Simulation summary

According to r2SCAN+rVV10, the Ti2AlN(0001)/Ba4Ta2O9(0001) interface has a shortest distance across of 3.42 Å and an interface dipole of 1.45 eV.

At the r2SCAN+rVV10 level, Pm-3m HfRu(111) on Pnma Sb2Se3(100) shows a shortest distance across of 2.48 Å and an interface dipole of -0.99 eV.